Calculated properties

* HfGe in P6_3/mmc: TM ΔHf -0.5 eV/atom